Calculated properties

bare monoclinic HfO2(-111), Hf atom (bonded to 4 N, and to 2 O of the surface) of intact adsorbed Hf(NEtMe)4, coverage 0.76 per nm² / r2SCAN ΔSCF on r2SCAN+rVV10 geometries (remark: its lab check passed, but had no case like this; its calibration, in a metal, may not carry over; less sure for a transition metal in a compound) / Hf 4f7/2 binding energy (referenced to the vacuum level of the adsorbate-free surface, calibrated to one measured line): 20.66 eV